At the r²SCAN level, near-interfacial nitrogen vacancy in the Si4O5N2/Si(001) system (layer: amorphous Si4O5N2, distance from interface 1: 1.7 Å, bonded atoms: 3 Si) (remark: one site in one model; a lower state of another sort isn't counted; not converged with the cell's size; the same calculation in HSE06 missed its lab check) shows a defect effective U parameter centered on charge state 0 of -0.84 eV.
At the HSE06 (relaxed in HSE06) level, interstitial O in amorphous InGaZnO4 (cooled at 3 K/ps) (at a site where it rests at charge 0 as a peroxide ion, with O bonded to Ga at 1.93 Å, Ga at 1.94 Å, and O bonded to In at 2.25 Å, Zn at 2.38 Å) (remark: a learned potential made the glass; not checked against measurements, and a related check on crystals missed; one site in one model) shows an effective electron correlation energy (U) of -0.55 eV.
According to TASK, interstitial H near the SiO2/GaN interfaces on both polar faces (in the amorphous SiO2 layer adjoining the N face of GaN, (000-1), 0.1 Å away from interface 2, the +1 charge state binding to 1 N, the -1 state to 1 Si) (remark: one site in one model; the H stays a proton, with its electrons on the stack's own atoms; the same calculation in HSE06 missed its lab check) has a defect effective U parameter centered on charge state 0 of -1.61 eV.
At the DD-PBE0 level, self-trapped holes (a peroxide at charge +2) in amorphous In2O3 (on atoms within a few Å of an O site at the top of the valence band, originally bonded to In at 2.06 Å, In at 2.15 Å, In at 2.17 Å) (remark: a learned potential made the glass; not checked against measurements, and a related check on crystals missed; a single hole may be bound too weakly; one site in one model) shows an effective electron correlation energy (U) of -0.63 eV.
At the HSE06 (relaxed in HSE06) level, interstitial O in amorphous In-Ga-Zn oxide (In:Ga:Zn = 2:1:1) (at a site where it rests at charge 0 as a peroxide ion, with O bonded to Zn at 2.06 Å, In at 2.18 Å, In at 2.40 Å, and O bonded to In at 2.16 Å, In at 2.19 Å, Zn at 2.28 Å) (remark: a learned potential made the glass; not checked against measurements, and a related check on crystals missed; one site in one model) shows an effective electron correlation energy (U) of -0.61 eV.
At the r²SCAN+rVV10 level, a Mo vacancy near the interface of h-BN on monolayer MoS2 (3.1 Å into the monolayer MoS2 from interface 2, at a site bonded to 6 S) (remark: one site in one model; the carrier is trapped on other atoms nearby; not converged with the cell's size; a broken-symmetry spin state; the same calculation in HSE06 missed its lab check) shows a defect effective U parameter centered on charge state +1 of 0.26 eV, a defect effective U parameter centered on charge state 0 of 0.74 eV, a defect effective U parameter centered on charge state -1 of 0.62 eV and a defect effective U parameter centered on charge state -2 of 0.69 eV.
According to HISS, Si on C's site near the interface of SiO2 on the polar faces of 4H-SiC (0.4 Å into the 4H-SiC from interface 2, the C face, (000-1), of 4H-SiC against SiO2, at a site bonded to 4 Si) (remark: one site in one model; the same calculation in HSE06 missed its lab check) has a defect effective U parameter centered on charge state 0 of 4.70 eV.
At the HSE level, oxygen vacancy (V_O) close to the interface between amorphous SiO2 and amorphous InGaZnO4 (model 2) (at a depth of 3.2 Å in amorphous InGaZnO4 from interface 1, with 2 Ga and 1 Zn nearest neighbors) (remark: one site in one model; a nearby site is lower; a lower state of another sort isn't counted; not converged with the cell's size; a lower structure may be missing; this method missed its lab check) shows a defect effective U parameter centered on charge state +1 of -0.48 eV.
According to HSE, self-trapped holes (peroxide, charge state +2) in amorphous In-Ga-O (In:Ga = 1:1) (residing within a few Å of an O atom with states at the top of the valence band, original first shell: 1 Ga at 1.85 Å, 2 In at 2.06 and 2.16 Å) (remark: a learned potential made the glass; not checked against measurements, and a related check on crystals missed; a single hole may be bound too weakly; one site in one model) has an effective electron correlation energy (U) of -0.70 eV.
According to TASK, oxygen vacancy near the a-HfO2/a-In3GaZn2O8 interface (at a depth of 0.7 Å in amorphous In3GaZn2O8 from interface 2, with 1 Hf and 3 In nearest neighbors) (remark: one site in one model; not converged with the cell's size; a lower structure may be missing; the same calculation in HSE06 missed its lab check) has a defect effective U parameter centered on charge state +1 of -0.89 eV.
At the HSE level, a Si dangling bond back-bonded to three O atoms near the Si(001)/SiO2 interface, model 4 (at a depth of 3.3 Å in amorphous SiO2 from interface 1) (remark: one site in one model; its depth differs with its charge; this method missed its lab check) shows a defect effective U parameter centered on charge state 0 of 1.27 eV.
At the HSE06+D3(BJ) level, a dangling O bond (O bonded to only one Hf) near the amorphous HfO2/single-layer MoS2 interface (at a depth of 2.0 Å in amorphous HfO2 from interface 1) (remark: one site in one model; this method missed its lab check) shows a defect effective U parameter centered on charge state 0 of -0.09 eV.
According to DD-PBE0, O_i in a-In-Zn-O (In:Zn = 2:1) (at a site where it rests at charge 0 as a peroxide ion, with O bonded to Zn at 2.03 Å, In at 2.18 Å, Zn at 2.44 Å, and O bonded to Zn at 2.09 Å, In at 2.28 Å, In at 2.56 Å) (remark: a learned potential made the glass; not checked against measurements, and a related check on crystals missed; a single hole may be bound too weakly; one site in one model) has an effective electron correlation energy (U) of -0.87 eV.
At the DD-PBE0 level, interstitial O in amorphous In-Ga-Zn oxide (In:Ga:Zn = 4:2:3) (at a site where it rests at charge 0 as a peroxide ion, with O bonded to In at 2.11 Å, In at 2.29 Å, and O bonded to In at 2.17 Å, In at 2.21 Å) (remark: a learned potential made the glass; not checked against measurements, and a related check on crystals missed; a single hole may be bound too weakly; one site in one model) shows an effective electron correlation energy (U) of -0.50 eV.
At the HISS level, an N vacancy near the SiO2/Si3N4 interface (layer: amorphous Si3N4, distance from interface 2: 6.2 Å, bonded atoms: 3 Si) (remark: one site in one model; a nearby site is lower; a lower state of another sort isn't counted; the same calculation in HSE06 missed its lab check) shows a defect effective U parameter centered on charge state +1 of 1.09 eV and a defect effective U parameter centered on charge state 0 of 1.22 eV.
According to HISS, near-interfacial O_i defect in an a-HfO2/a-InGaZnO4 stack (1.4 Å from interface 1 in a-InGaZnO4, bonded to 1 O for q = +2 and to 1 Ga + 3 Zn for q = -2) (remark: one site in one model; includes a wider rearrangement of the stack; the defect moves or rebonds away from this site; the same calculation in HSE06 missed its lab check) has a defect effective U parameter centered on charge state 0 of 1.86 eV and a defect effective U parameter centered on charge state -1 of -0.81 eV.
At the HISS level, a Ge vacancy near the interface of pseudomorphic Si0.5Ge0.5 on Si(001) (3.5 Å from interface 1 on the Si0.5Ge0.5 side, at a site with 2 Ge and 2 Si nearest neighbours) (remark: one site in one model; a nearby site is lower; a lower state of another sort isn't counted; the same calculation in HSE06 missed its lab check) shows a defect effective U parameter centered on charge state -1 of 0.19 eV.
According to r²SCAN, oxygen vacancy near the a-ZrO2/a-Al2O3 interface (layer: amorphous ZrO2, distance from interface 1: 4.2 Å, bonded atoms: 3 Zr) (remark: one site in one model; a nearby site is lower; a lower state of another sort isn't counted; a lower structure may be missing; the same calculation in HSE06 missed its lab check) has a defect effective U parameter centered on charge state +1 of 0.26 eV.
According to TASK, hydrogen interstitial near the interface between orthorhombic HfO2(100) and amorphous SiO2 (on the a-SiO2 side, 0.8 Å from interface 2, bonds: 1 O at charge +1, 2 Hf at charge -1) (remark: one site in one model; the H stays a proton, with its electrons on the stack's own atoms; its depth differs with its charge; the same calculation in HSE06 missed its lab check) has a defect effective U parameter centered on charge state 0 of -3.84 eV.
At the DD-PBE0 level, amorphous In-Ga-O (In:Ga = 1:2) containing one interstitial O2 molecule (site adjoining a void, optimized at q = 0 to O2 of spin multiplicity 3, one O with a 2.48 Å bond to In, the other with no M–O bond) (remark: a learned potential made the glass; not checked against measurements, and a related check on crystals missed; one site in one model) shows an effective electron correlation energy (U) of 0.09 eV.
At the DD-PBE0 level, N occupying the oxygen site in amorphous 3:1:1 In-Ga-Zn oxide (site: O, original coordination: 4 In (2.12, 2.24, 2.34, 2.37 Å)) (remark: a learned potential made the glass; not checked against measurements, and a related check on crystals missed; a single hole may be bound too weakly; one site in one model; includes a lasting rearrangement of the glass) shows an effective electron correlation energy (U) of -0.76 eV.
At the HSE level, O at an interstitial site in amorphous In-Ga-Zn oxide (In:Ga:Zn = 10:1:1 at. ratio) (site with a peroxide configuration at q = 0, one O bonded to two In (2.09, 2.24 Å), the other to Zn (2.06 Å) and In (2.14 Å)) (remark: a learned potential made the glass; not checked against measurements, and a related check on crystals missed; a single hole may be bound too weakly; one site in one model; a lower form of another sort isn't counted) shows an effective electron correlation energy (U) of -1.02 eV.
According to HSE, O at an interstitial site in amorphous In-Ga-Zn oxide (In:Ga:Zn = 3:2:1 at. ratio) (site that at defect charge 0 hosts a peroxo group, with two O–In bonds of 2.12 and 2.18 Å from one O and two of 2.19 and 2.25 Å from the other) (remark: a learned potential made the glass; not checked against measurements, and a related check on crystals missed; a single hole may be bound too weakly; one site in one model; includes a lasting rearrangement of the glass) has an effective electron correlation energy (U) of -0.73 eV.
At the HISS level, oxygen vacancy near the a-HfO2/a-Al2O3 interface (layer: amorphous HfO2, distance from interface 2: 5.2 Å, bonded atoms: 4 Hf) (remark: one site in one model; a lower structure may be missing; the same calculation in HSE06 missed its lab check) shows a defect effective U parameter centered on charge state +1 of -0.19 eV.
According to r²SCAN, self-trapped holes (peroxide, charge state +2) in amorphous Ga-Zn-O (Ga:Zn = 2:1) (residing within a few Å of an O atom with states at the top of the valence band, original first shell: 1 Ga at 1.86 Å, 2 Zn at 1.88 and 2.00 Å) (remark: a learned potential made the glass; not checked against measurements, and a related check on crystals missed; a single hole may be bound too weakly; one site in one model; includes a lasting rearrangement of the glass; a lower form of another sort isn't counted; the holes would rather be in the valence band) has an effective electron correlation energy (U) of 0.40 eV.
According to HSE06 (relaxed in HSE06), N on O's site in amorphous In-Ga-Zn oxide (In:Ga:Zn = 1:3:2) (at an O site originally bonded to Ga at 1.84 Å, Ga at 1.85 Å, Zn at 1.99 Å) (remark: a learned potential made the glass; not checked against measurements, and a related check on crystals missed; one site in one model) has an effective electron correlation energy (U) of 0.20 eV.
At the r²SCAN level, a vacant oxygen site near the boundary between amorphous Al2O3 and the (-201) face of β-phase Ga2O3 (layer: amorphous Al2O3, distance from interface 2: 3.4 Å, bonded atoms: 3 Al) (remark: one site in one model; a nearby site is lower; a lower state of another sort isn't counted; a lower structure may be missing; the same calculation in HSE06 missed its lab check) shows a defect effective U parameter centered on charge state +1 of -0.82 eV.
At the HSE level, interstitial hydrogen close to the interface between pseudomorphic Al0.25Ga0.75As and GaAs(001) (5.6 Å into the Al0.25Ga0.75As from interface 1, bonded to 1 As + 1 Ga at charge +1, bonded to 1 Al at charge -1) (remark: one site in one model; this method missed its lab check) shows a defect effective U parameter centered on charge state 0 of -1.02 eV.
According to HSE, N_O in amorphous In-Zn oxide (In:Zn = 1:1) (O site, original bond lengths 1.97 Å (Zn) and 2.17, 2.17, 2.22 Å (In)) (remark: a learned potential made the glass; not checked against measurements, and a related check on crystals missed; a single hole may be bound too weakly; one site in one model) has an effective electron correlation energy (U) of -0.31 eV.
At the DD-PBE0 level, O at an interstitial site in amorphous In-Ga-Zn oxide (In:Ga:Zn = 5:1:6 at. ratio) (at a site where it rests at charge 0 as a peroxide ion, with O bonded to Zn at 2.05 Å, Zn at 2.16 Å, In at 2.22 Å, and O bonded to Zn at 1.94 Å, Zn at 2.24 Å, In at 2.32 Å, Zn at 2.46 Å) (remark: a learned potential made the glass; not checked against measurements, and a related check on crystals missed; a single hole may be bound too weakly; one site in one model) shows an effective electron correlation energy (U) of -1.01 eV.
According to TASK, an O vacancy near the interface of HfO2/SiO2 on Si(001) (4.5 Å into the amorphous HfO2 from interface 2, the first interface of SiO2 with HfO2, at a site bonded to 3 Hf) (remark: one site in one model; a nearby site is lower; a lower state of another sort isn't counted; not converged with the cell's size; a lower structure may be missing; the same calculation in HSE06 missed its lab check) has a defect effective U parameter centered on charge state +1 of -0.52 eV.
According to TASK, near-interfacial oxygen vacancy in the Si2N2O/Si(001) system (layer: amorphous Si2N2O, distance from interface 2: 2.8 Å, bonded atoms: 2 Si) (remark: one site in one model; the same calculation in HSE06 missed its lab check) has a defect effective U parameter centered on charge state +1 of -1.12 eV.